Simulation summary

Q: What does r2SCAN+rVV10 shifted to the HSE06 gap give for CsRb₂I₂Br (I4/mmm)?
A: The refractive index in the long-wavelength limit is 1.67, the optical permittivity ε_opt is 2.81, the index of refraction at 589 nm is 1.71, the birefringence Δn at long wavelengths is 0.004, the Δn(589 nm) is 0.004 and the V-number is 30.